According to r2SCAN + Landauer transport, the fcc Ir(111) / 6 atomic planes of Ta-terminated anti-CdI2-type Ta2N(0001) / fcc Ir(111) junction (layers given from bottom to top, coincidence supercell of 9:7:9 surface cells, strain ≤ 0.2%, close-packed directions rotated by 19° then 19° from one crystal to the next, both leads in the same orientation) (remark: this method missed its lab check on sharp joins of pure metals; an idealized interface) has a specific resistance of 1.30 fΩ m², a mean electron reflection probability of 71.2 % and a Landauer conductance per area of 0.5471 ×10¹⁵ S/m². According to PBEsol + Landauer transport, the Σ13 (431)[-111] symmetric tilt grain boundary in bcc Mo (remark: the same calculation in r2SCAN missed its lab check) has a specific resistance of 0.766 fΩ m², a mean electron reflection probability of 48.4 % and a Landauer conductance per area of 0.6316 ×10¹⁵ S/m². According to PBEsol + Landauer transport, the hcp Ru(0001) / about 10 Å of melt-quenched Ti2ON / hcp Ru(0001) junction (3 small samples computed, value for the lowest in energy, bottom layer written first and top layer last, close-packed atomic rows parallel) (remark: the same calculation in r2SCAN missed its lab check on sharp joins of pure metals; a learned potential made the glass; the film is partly ordered; its magnetic state is unsure) has a specific resistance of 5.59 fΩ m², a mean electron reflection probability of 90.4 % and a Landauer conductance per area of 0.1616 ×10¹⁵ S/m². At the PBEsol + Landauer transport level, the Σ3 (110)/(114)[1-10] asymmetric tilt grain boundary in fcc Au (remark: the same calculation in r2SCAN missed its lab check) shows a specific resistance of 0.151 fΩ m², a mean electron reflection probability (incident from the (110) grain) of 13.0 %, a mean electron reflection probability (incident from the (114) grain) of 10.7 % and a Landauer conductance per area of 0.7843 ×10¹⁵ S/m². At the r2SCAN + Landauer transport level, the Σ3 (55-1)/(117)[1-10] asymmetric tilt grain boundary in fluorite CoSi2 (remark: this method missed its lab check on pure metals' clean boundaries; may depend on the cell's size; may not be converged) shows a specific resistance of 1.71 fΩ m², a mean electron reflection probability (incident from the (55-1) grain) of 57.9 %, a mean electron reflection probability (incident from the (117) grain) of 57.5 % and a Landauer conductance per area of 0.3376 ×10¹⁵ S/m². At the r2SCAN + Landauer transport level, the (41-51) twin boundary in WC-type WC (remark: this method missed its lab check on pure metals' clean boundaries) shows a specific resistance of 15.0 fΩ m², a mean electron reflection probability of 80.2 % and a Landauer conductance per area of 0.05356 ×10¹⁵ S/m². At the LAK + Landauer transport level, the fcc-Cu(111)/FeB-structured HfSi(010) heterointerface (bottom-to-top order, 12:2 surface-cell match, maximum strain 2.3%, 1° twist between close-packed rows of successive crystals) (remark: the same calculation in r2SCAN missed its lab check on sharp joins of pure metals; an idealized interface) shows a specific resistance of 4.36 fΩ m², a mean electron reflection probability (incident from the lower Cu) of 86.4 %, a mean electron reflection probability (incident from the upper HfSi) of 45.1 % and a Landauer conductance per area of 0.1507 ×10¹⁵ S/m². According to PBEsol + Landauer transport, the fcc Cu(111) / Si-terminated fluorite CoSi2(111) junction (stack given from the bottom up, 9/4 in-plane cell matching, maximum strain 0.5%, parallel close-packed rows) (remark: the same calculation in r2SCAN missed its lab check on sharp joins of pure metals; an idealized interface) has a specific resistance of 1.65 fΩ m², a mean electron reflection probability (incident from the lower Cu) of 66.8 %, a mean electron reflection probability (incident from the upper CoSi2) of 55.2 % and a Landauer conductance per area of 0.3691 ×10¹⁵ S/m². At the PBEsol + Landauer transport level, the Σ33 (225)[1-10] symmetric tilt grain boundary in CsCl-type NiAl (remark: the same calculation in r2SCAN missed its lab check on pure metals' clean boundaries; a lower structure may exist; may depend on the cell's size) shows a specific resistance of 0.431 fΩ m², a mean electron reflection probability of 30.8 % and a Landauer conductance per area of 0.7153 ×10¹⁵ S/m². According to LAK + Landauer transport, the Σ17 (223)[1-10] symmetric tilt grain boundary in bcc Nb (remark: the same calculation in r2SCAN missed its lab check) has a specific resistance of 0.545 fΩ m², a mean electron reflection probability of 50.1 % and a Landauer conductance per area of 0.9198 ×10¹⁵ S/m². At the LAK + Landauer transport level, the Σ61 (650)[001] symmetric tilt grain boundary in fcc Rh (remark: the same calculation in r2SCAN missed its lab check; a lower structure may exist; may depend on the cell's size) shows a specific resistance of 0.172 fΩ m², a mean electron reflection probability of 28.8 % and a Landauer conductance per area of 1.672 ×10¹⁵ S/m². According to r2SCAN + Landauer transport, the Σ3 (111)[1-10] symmetric tilt grain boundary (coherent twin) in fcc Ir (remark: this method missed its lab check) has a specific resistance of 0.0969 fΩ m², a mean electron reflection probability of 15.5 % and a Landauer conductance per area of 1.601 ×10¹⁵ S/m². At the r2SCAN + Landauer transport level, the asymmetric 41.0° grain boundary (1 -11 7)/(3 -3 1) (Σ57) in L12 Al3Sc (remark: this method missed its lab check on pure metals' clean boundaries) shows a specific resistance of 2.02 fΩ m², a mean electron reflection probability (incident from the (1 -11 7) grain) of 53.5 %, a mean electron reflection probability (incident from the (3 -3 1) grain) of 52.9 % and a Landauer conductance per area of 0.2640 ×10¹⁵ S/m². At the PBEsol + Landauer transport level, a junction of two C49-phase ZrSi2(001) electrodes separated by a layer of F with an areal density of 7.3 atoms nm⁻² (bottom-to-top order, close-packed directions parallel) (remark: the same calculation in r2SCAN missed its lab check on sharp joins of pure metals; an idealized interface; may not be converged; a lower structure may exist) shows a specific resistance of 8.62 fΩ m², a mean electron reflection probability of 76.7 % and a Landauer conductance per area of 0.08893 ×10¹⁵ S/m². At the r2SCAN + Landauer transport level, the asymmetric 35.4° grain boundary (1 -4 1)/(-11 -4 5) (Σ27) in fcc Cu (remark: this method missed its lab check) shows a specific resistance of 0.167 fΩ m², a mean electron reflection probability of 15.9 % and a Landauer conductance per area of 0.9511 ×10¹⁵ S/m². According to PBEsol + Landauer transport, the fcc-Cu(111)/CsCl-structured RuSi(110) heterointerface (bottom-to-top order, 20:9 surface-cell match, maximum strain 1.1%, 14° twist between close-packed rows of successive crystals) (remark: the same calculation in r2SCAN missed its lab check on sharp joins of pure metals; an idealized interface) has a specific resistance of 3.29 fΩ m², a mean electron reflection probability (incident from the lower Cu) of 81.5 %, a mean electron reflection probability (incident from the upper RuSi) of 54.2 % and a Landauer conductance per area of 0.2062 ×10¹⁵ S/m². At the LAK + Landauer transport level, the Σ3 (112)[1-10] symmetric tilt grain boundary (coherent twin) in bcc W (remark: the same calculation in r2SCAN missed its lab check) shows a specific resistance of 1.10 fΩ m², a mean electron reflection probability of 44.5 % and a Landauer conductance per area of 0.4057 ×10¹⁵ S/m². At the PBEsol + spin-orbit coupling + Landauer transport level, the fcc Ir(111) / D022 Al3Nb(112) junction (bottom-to-top order, 13:3 surface-cell match, maximum strain 2.2%, 21° twist between close-packed rows of successive crystals) (remark: the same calculation in r2SCAN missed its lab check on sharp joins of pure metals; an idealized interface; sensitive to the cell, as the crystal has few channels) shows a specific resistance of 8.06 fΩ m², a mean electron reflection probability (incident from the lower Ir) of 95.9 %, a mean electron reflection probability (incident from the upper Al3Nb) of 23.9 % and a Landauer conductance per area of 0.07435 ×10¹⁵ S/m². At the r2SCAN + Landauer transport level, the Σ31 (651)[-111] symmetric tilt grain boundary in CsCl-type IrAl (remark: this method missed its lab check on pure metals' clean boundaries; may not be converged) shows a specific resistance of 6.47 fΩ m², a mean electron reflection probability of 66.7 % and a Landauer conductance per area of 0.1032 ×10¹⁵ S/m². According to LAK + Landauer transport, the hcp Ru(0001) / Y-terminated CrB-type YSi(010) junction (bottom-to-top order, 16:6 surface-cell match, maximum strain 1.4%, 23° twist between close-packed rows of successive crystals) (remark: the same calculation in r2SCAN missed its lab check on sharp joins of pure metals; an idealized interface) has a specific resistance of 4.21 fΩ m², a mean electron reflection probability (incident from the lower Ru) of 90.7 %, a mean electron reflection probability (incident from the upper YSi) of 43.5 % and a Landauer conductance per area of 0.1594 ×10¹⁵ S/m². At the LAK + Landauer transport level, the Σ19 (331)[1-10] symmetric tilt grain boundary in fcc Al (remark: the same calculation in r2SCAN missed its lab check) shows a specific resistance of 0.384 fΩ m², a mean electron reflection probability of 34.1 % and a Landauer conductance per area of 0.8886 ×10¹⁵ S/m². According to PBEsol + spin-orbit coupling + Landauer transport, the Mo2N (fcc metal with ordered N in half of its octahedral holes)(001) / bcc W(110) junction (bottom-to-top order, 3:8 surface-cell match, maximum strain 2.7%, 8° twist between close-packed rows of successive crystals) (remark: the same calculation in r2SCAN missed its lab check on sharp joins of pure metals; an idealized interface; may not be converged) has a specific resistance of 2.47 fΩ m², a mean electron reflection probability (incident from the lower Mo2N) of 66.8 %, a mean electron reflection probability (incident from the upper W) of 65.7 % and a Landauer conductance per area of 0.2679 ×10¹⁵ S/m². According to PBEsol + spin-orbit coupling + Landauer transport, the [1-10]-tilt symmetric (332) grain boundary in WSi2 (C11b structure) (remark: the same calculation in r2SCAN missed its lab check on pure metals' clean boundaries; sensitive to the cell, as the crystal has few channels) has a specific resistance of 26.9 fΩ m², a mean electron reflection probability of 78.8 % and a Landauer conductance per area of 0.02926 ×10¹⁵ S/m². According to r2SCAN + Landauer transport, the Σ3 (112)[1-10] symmetric tilt grain boundary in rock-salt ZrN (remark: this method missed its lab check on pure metals' clean boundaries) has a specific resistance of 1.51 fΩ m², a mean electron reflection probability of 63.2 % and a Landauer conductance per area of 0.4184 ×10¹⁵ S/m².